compound	space group	functional	remark	result
crystal of ZnO with lithium doping of 10^20.7 per cm³, thermally annealed at 400 °C following 400 °C growth at anion share 0.98 under hydrogen at 10^0 bar	-	HSE (33% exact exchange) defect energies in mass-action equations	hydrogen from H2 or its compound with the anion, whichever gives it the lower chemical potential	electron chemical potential at 300 K 0.439 eV; decimal logarithm of the solubility in atoms per cubic centimetre 17.24; supersaturation expressed as a chemical potential difference 0.264 eV
BAs grown at 850 °C (anion share 1) with Be at a doping level of 10^19.25 cm⁻³	-	VASP (PBEsol)	an upper limit	decimal logarithm of the compensation charge density in cm⁻³ 12
NbN on nitride planes Al·Al·Al·Al·Al·Al·Al·Al·Al·Al·Al·Al·Al·Al on GaN at −2.4% strain, In in channel plane 4	-	our DFT code (PBE)	planes in order from the GaN	ns 32.0 10¹²/cm²; mean value of the barrier height 1.79 eV; minimum buckling height of the nitride planes 0.61 Å; depth of the 2DEG 8.07 Å; subband splitting energy 1.17 eV
AuF₁₆Li₃O₈Re₄	No. 25	r2SCAN+rVV10	-	cell volume per atom 13 Å^3/atom
platinum (111) surface capped with Pt₃Au (100 Pa, 350 °C)	-	VASP (RPBE)	counted from water less hydrogen	ΔE_O 1.22 eV
crystal of Cu₂O with sodium doping of 10^19.9 per cm³, thermally annealed at 600 °C following 875 °C growth at anion share 1 under hydrogen at 10^−2 bar	-	our DFT code (r2SCAN)	hydrogen from H2 or its compound with the anion, whichever gives it the lower chemical potential	acceptor ionisation energy 0.145 eV; decimal logarithm of the compensation charge density in cm⁻³ 16.07
IrLaSiSnZn (112) surface	No. 129	DFT-r2SCAN	-	work function 4.0 eV
Ba2PdBi	Fm-3m	DFT-r2SCAN	-	formation energy -0.7 eV atom⁻¹